Calculated properties

CH3CH2OH(a) → CH3CH2O(a) + H(a) on Ru(0001) precovered with 1.3 1,5-COD/nm², 1.59 nm² cell, cod: 1,5-cyclooctadiene by r2SCAN+rVV10//rev-vdW-DF2 (remark: the same calculation in rev-vdW-DF2 missed its lab check on clean surfaces' barriers; any barrier to entering the layer is left out) -> energy of the activated complex relative to the reactant in the gas phase -0.21 eV
insertion channel of the gas-phase SiCl2 + IrH(CO)4 reaction leading to Ir(SiHCl2)(CO)4 by PW6B95-D3(BJ)//ωB97X-D3(BJ) (remark: the same calculation in ωB97M-V missed its lab check on transition metals' reaction enthalpies) -> ΔH_rxn at 298 K -182.1 kJ mol⁻¹
beta-silicon nitride in P6_3/m, hexagonal, vacancy–Al defect pair (VN–AlSi), N site with 3 Si ligands, mean bond length 1.73 Å, net spin moment 0 μB when the charge is 0 and 1 μB when it is -1 by HSE06 + one-dimensional multiphonon theory (remark: from an extrapolated curve; such values missed their lab check badly, and real capture can be far faster) -> direct NMP electron capture cross section, 300 K, charge state 0 3.8e-18 cm², direct NMP electron capture cross section, 150 K, charge state 0 1.8e-18 cm², direct NMP electron capture cross section, 450 K, charge state 0 8.3e-18 cm², C_n (300 K, direct multiphonon capture, defect charge q = 0 before capture) 5.3e-11 cm³/s, E_a of the electron capture cross section around 300 K, defect initially in charge state 0 0.04 eV
Si-O acid hydrolysis of Si(OH)3-OH by H3O⁺(aq), 1 further explicit water, etchant at 1 mol/L, associative path by r2SCAN-D4/SMD//B3LYP-D4 (remark: this method missed its lab check; with so few waters the separated reactants lie too high, so the etchant seems too reactive) -> ΔG of the reactant complex vs. separated reactants (25 °C) 19.8 kJ mol⁻¹, ΔG_IM relative to the sum of the isolated reactants (adduct intermediate, T = 25 °C) 60.2 kJ mol⁻¹, ΔG_PC relative to isolated reactants (T = 25 °C) 20.0 kJ mol⁻¹
a-In-Ga-O (cation ratio In:Ga = 3:1), O atom (bonded to 2 In and 1 Ga; 3.14 Å from the defect) at interstitial H (charge +1; as a hydroxyl; nearest metals In at 2.6 Å, Ga at 2.6 Å, Ga at 2.7 Å, In at 2.9 Å and In at 2.9 Å) by r2SCAN meta-GGA (remark: not checked against measurements; a learned potential made the glass; without the cell's charged background, about 0.2 eV higher per unit of positive charge; with the core hole its sign may differ) -> O 1s binding energy shift in the initial-state approximation, relative to the O mean in the pristine film 0.05 eV, initial-state ΔBE(O 1s) vs. the same atom without the defect 0.11 eV
bixbyite indium oxide in Ia-3, cubic, Sn–Mg defect pair (SnIn–MgIn), charge 0, on the In site with 6 O at 2.13 to 2.23 Å and the In site with 6 O at 2.18 Å, atom: Mg with 6 O at 2.07 to 2.30 Å, part of the defect by HSE06 ΔSCF on r2SCAN geometries (remark: such values missed their lab check, which had only other elements; the frozen core may make Mg's shifts 10 to 20% too large) -> Mg 2p core-level binding energy shift relative to substitutional Mg on the In site in charge state -1 0.53 eV
reaction H2* + F* -> HF* + H* on aluminum/rhodium-terminated RhAl(110) precovered with 9.9 F/nm², lateral cell area: 1.01 nm² by rev-vdW-DF2 (remark: this method missed its lab check on clean surfaces' barriers; the surface itself rearranges; it may split as it lands; the layer rearranges into a lower form than its reference; the layer has a lower arrangement that the search missed; the barrier may be too high, as the path starts above the reactants' lowest state; the search may have missed a lower arrangement of the layer; may include a further rebuilding of the surface; only an estimate, as no saddle converged) -> ΔE‡ from the separately adsorbed reactants 1.26 eV
CaF2 in Fm-3m, vacancy of Ca, net spin 1 μB at charge +1 and 0 μB at charge 0 by DD-r2SCAN -> generalised configuration coordinate offset ΔQ between the +1 and 0 charge states 5.74 amu^½ Å, maximum atomic displacement between charge states +1 and 0 1.06 Å
zinc-doped ZrO2 in the polar Pca2_1 phase, Zn on 3.12% of cation sites with compensating V_O on 1.56% of O sites, in-plane lattice fixed to the polar phase's (001) plane at -2% biaxial strain, most stable orientation of this phase, one Zr31ZnO63 special quasirandom structure by DFT-LDA (remark: not checked against measurements) -> pseudocubic lattice parameter, shortest axis 4.913 Å, intermediate pseudocubic lattice parameter 5.101 Å, longest cell edge in the pseudocubic setting 5.230 Å
ZnSnO3 in non-crystalline form, reaction Zn-O + HF → Zn-F + H-O of one molecule with one Zn-O bond, at one 2 Å bond picked for a low transition state and for a low product, with the attacked Zn bonded to 4 O, and the leaving O to 1 Zn and 2 Sn at angles of 102° and 117° to the bond, in the product by r2SCAN+rVV10 (remark: a learned potential made the glass; other bonds change too; the molecule falls apart with no barrier; the attacked bond doesn't fully break) -> distance of the departing oxygen atom from the attacked zinc atom 2.03 Å, interatomic distance from the attacked Zn center to the F of the reacting molecule 2.21 Å, F–H distance (F from the molecule, H the transferred atom) 2.27 Å, O···H distance (leaving atom to transferred atom) 0.98 Å
single interstitial Ag atom in a-Zr41Si11N48, geometry-optimized from the largest cavities, site average by r2SCAN meta-GGA (remark: a learned potential made the glass) -> Bader charge of Ag at rest -0.30 e, Bader volume of Ag at rest 20.4 Å3, magnetic moment of Ag at its equilibrium site 0 Bohr magnetons, relaxed NN distance around Ag 2.40 Å
SiH3SiH2SiH2 adsorbed on Ni-terminated δ-Ni2Si(100) (axes b < a < c) precovered with 22.9 Ni per nm², lateral cell area: 1.05 nm² by rev-vdW-DF2 -> total net Bader charge summed over the adsorbate atoms 0.24 e, change in surface work function after adsorption -0.28 eV, highest harmonic vibrational frequency of the adsorbate 2164 cm^-1
reaction ZrBr* + H* → Zr* + HBr* on Al-terminated D023-ZrAl3(110) by harmonic transition-state theory on r2SCAN+rVV10//rev-vdW-DF2 (remark: the same calculation in rev-vdW-DF2 missed its lab check on barriers) -> log10 of the site-normalized backward rate constant in s⁻¹ at unit coverages, 300 °C 12.8
bare Ta(110) facet, reaction NH2* → NH* + H* (ligand's decomposition on a metal; following NH3 → NH2* + H), lateral cell area of 1.23 nm² by transition-state theory on r2SCAN+rVV10 (remark: not checked against measurements) -> log10(k/s⁻¹) at 100 °C 11.5, log10(k/s⁻¹) at 200 °C 11.7, log10(k/s⁻¹) at 300 °C 11.7, log10(k/s⁻¹) at 400 °C 11.8
formation of SiCl3* and H* from SiHCl3* on the Co/Si-terminated CoSi(100) slab with CH2CHCH2 preadsorbed at a surface density of 3.4 nm⁻², lateral cell area: 1.17 nm² by optB88-vdW//rev-vdW-DF2 (remark: the same calculation in rev-vdW-DF2 missed its lab check on clean surfaces' barriers; the layer rearranges into a higher form than its reference, and a lower one may exist) -> forward activation barrier from the adsorbed reactant 0.13 eV, energy of the activated complex relative to the reactant in the gas phase -0.74 eV
atomic N on the Si-terminated hexagonal MoSi2(10-11) surface, the most weakly bound atom of an adsorbed layer of 5.6 N atoms/nm² (4 per cell), with the others left on the surface, most stable site by rev-vdW-DF2 (remark: the layer reconstructs the surface, and other reconstructions may be lower; metastable, as a structure with another adatom moved lies lower) -> max. host atom displacement (combined effect of all N in the cell) 1.44 Å, total strain energy of the substrate in the simulation cell, arising from all its N atoms 3.81 eV
aluminum nitride, substitutional Cl on the N site (ClN), total magnetic moment 1 μB for q = +1 and 0 μB for q = 0, metastable configuration at q = 0 by HISS + one-dimensional multiphonon theory with HSE06 coupling (remark: near or past the s-wave limit, so it only shows fast capture; such values missed their lab check badly, and real capture can be far faster) -> direct NMP electron capture cross section, 300 K, charge state +1 8.9e-13 cm²
product complex of the gas-phase protolysis Cu(P(CH3)3)Cp + N2H4 → Cu(P(CH3)3)(NH2NH) + CpH, calculated as a singlet by r2SCAN-D4//ωB97X-D3(BJ) (remark: not checked against measurements) -> enthalpy change from the free reactants at 298 K 46.2 kJ mol⁻¹
Cl loss from Al(CH3)2Cl* to give Al(CH3)2* and Cl* on the Al-terminated (100) facet of RuAl already carrying 14.9 Al adatoms per nm², lateral cell area: 1.07 nm² by harmonic transition-state theory on rev-vdW-DF2 (remark: this method missed its lab check on clean surfaces' barriers; the layer is metastable; may be too fast, as any rise to the separated fragments isn't counted) -> log10 of the forward rate constant in s⁻¹ at 200 °C 10.6, log10 of the forward rate constant in s⁻¹ at 300 °C 11.1, log10 of the forward rate constant in s⁻¹ at 400 °C 11.5, log10 of the reactive sticking coefficient at 300 °C 0.0
Zn_6 adsorbed on a 2D h-BN monolayer, most favorable lying-down configuration by r2SCAN+rVV10 -> minimum Zn–Zn distance within the cluster 2.57 Å, nearest-neighbor distance to a surface B atom 3.21 Å, net atomic charge summed over the cluster, Bader method 0.09 e, Hirshfeld net spin population N↑ − N↓ of the cluster 0.0 Bohr magnetons, energy to detach the cluster from the support with its shape held frozen (positive if bound) 0.96 eV
Ca-substituted GaN (P63mc, Ga-site dopant fraction 2.78%, dopant concentration 1.2×10²¹ cm⁻³), neutral dopants in a periodic supercell, undoped r2SCAN lattice parameters, without SOC by HSE06 on r2SCAN geometries (remark: not checked against measurements; one dopant per cell can't show mixed charge states) -> number of free carriers each dopant contributes to the host bands 0.00
hydrolytic ring opening of the silicon nitride model cluster Si(NH2)2NH(SiH2NH)3 at the Si–N bond of Si(NH2)2-NH with H3PO4 assistance in aqueous solution, 3 additional explicit water molecules, 1 M etchant, associative mechanism by PBE0-D3(BJ)/SMD//B3LYP-D4 (remark: this method missed its lab check) -> ΔG of the reactant complex vs. separated reactants (25 °C) -19.1 kJ mol⁻¹, first transition-state free energy referenced to the reactants at infinite separation (silicon–oxygen bond formation, 25 °C) 16.2 kJ mol⁻¹, Gibbs energy change from the separated reactants to the first intermediate (adduct) at 25 °C -37.3 kJ mol⁻¹, Gibbs free energy of TS2 (2 H transfers) relative to the separated reactants at 25 °C -27.8 kJ mol⁻¹, Gibbs free energy change from the separated reactants to the second intermediate, an adduct, at 25 °C -58.5 kJ mol⁻¹, G_rel of the 3rd TS (Si-O bond-forming step, T = 25 °C, zero at separated reactants) -6.0 kJ mol⁻¹
O-deficient orthorhombic Pca2_1 ZrO2 with uncompensated vacancies on 1.56% of the O sites, biaxially strained (0%) (001) film, Zr32O63 cell, single-domain reversal with O anions crossing the cation planes, through the Pbcm structure by HSE06 on r2SCAN+rVV10 geometries (remark: not checked against measurements) -> transition-state energy for polarization switching, relative to the initial polar state 157.7 meV per formula unit
HfO2 in Pca21, Mg on Hf's site next to Ta on Hf's site, charge -2, spin 1/2, about C1 symmetry, nucleus: O with 1 Ta at 2.03 Å and 2 Hf at 2.11 to 2.15 Å, 2.03 Å from the atom with the most spin by HSE06 hybrid DFT (remark: the electron may be partly the host's own) -> smallest-magnitude principal value of the ¹⁷O hyperfine tensor -5.18 MHz, intermediate-magnitude principal value of the ¹⁷O hyperfine tensor 7.67 MHz, principal component of A(¹⁷O) with the largest absolute value 8.56 MHz, core-polarisation term of the isotropic ¹⁷O HFCC 1.62 MHz